Simulation summary

We ran optB86b-vdW on r²SCAN geometries on solute Ru atoms in orthorhombic IrSi (Pnma) (rich limits set by the pure elements or spontaneous vacancies, ignoring other compounds) (remark: the same calculation in r2SCAN missed its lab check; this route is in doubt) and found that its equilibrium activation energy for diffusion by the Ir vacancy mechanism, relative to its most stable site (Ir-rich limit) is 4.20 eV and its Q (V_Ir mechanism, equilibrium, Si-rich, from the most stable site) is 2.91 eV.
We ran optB86b-vdW on r²SCAN geometries on solute Pt atoms in tetragonal IrO₂ (P4₂/mnm) (rich limits set by the pure elements or spontaneous vacancies, ignoring other compounds) (remark: the same calculation in r2SCAN missed its lab check; this route is in doubt) and found that its equilibrium activation energy for diffusion by the Ir vacancy mechanism, relative to its most stable site (Ir-rich limit) is 7.53 eV and its Q (V_Ir mechanism, equilibrium, O-rich, from the most stable site) is 4.69 eV.